| crystal | symmetry | system | method | remark | result |
|---|---|---|---|---|---|
| cesium hexachlorozirconate | P$\bar{3}$m1 | ε = +1.5% along [1$\bar{1}$00], all other strain components zero | r2SCAN+D3(BJ)+SOC | - | strain-induced change in total energy 0.697 meV/atom; axial stress under uniaxial loading (tensile positive) 0.480 GPa |
| In$_2$ZrF$_6$ | P$\bar{3}$m1 | -2.4% biaxial strain parallel to (0001) | r2SCANh | - | computed VBM–CBM gap 3.86 eV |
| Be$_2$HgSSe$_2$ | Cmc2$_1$ | - | DFT (PBEsol) | - | formation energy per atom -0.64 eV atom⁻¹ |
| YZnNiGe$_2$ | I$\bar{4}$m2 | - | DFT (PBEsol) | - | near-Fermi-level density of states (DOS, window half-width ≈ 0.2 eV) 0.224 states/eV per atom; G$_{VRH}$ 56.70 GPa; aggregate Young's modulus Y (VRH) 145.8 GPa; elastic stiffness constant C$_{11}$ 185.4 GPa; elastic stiffness constant C$_{12}$ 64.50 GPa; elastic stiffness constant C$_{13}$ 81.39 GPa |
| CdIn$_4$P$_4$Se | R3m | - | evGW0@r2SCAN | - | computed VBM–CBM gap 1.23 eV |
| LaCo2BGe | I4mm | - | HSE06 hybrid DFT | - | volume 15.1 Å³/atom |
| CsK$_2$In$_2$I$_5$ | C2/m | - | DFT (PBEsol) | - | directional harmonic mean hole mass ⟨1/m$_h$*⟩⁻¹ 1.503 m0; G$_{VRH}$ 5.68 GPa; aggregate Young's modulus Y (VRH) 14.94 GPa; highest Gamma-point phonon wavenumber of the calculated cell 112.2 cm^-1; alloy formation enthalpy from the C2/m parent compounds Cs$_3$In$_2$I$_5$ and K$_3$In$_2$I$_5$ 3.535 meV/atom; Poisson's ratio (Voigt–Reuss–Hill average) 0.316 |
| Ba3SrAg4Se6 | Cm | - | DFT (PBEsol) | without LO-TO splitting | highest optical phonon frequency at Γ 174 cm^-1 |